First-principles data

A15 V3Si, nickel-for-vanadium substitution, 1 in 24; HISS; N(E) within ~0.4 eV of EF: 0.655 states/eV per atom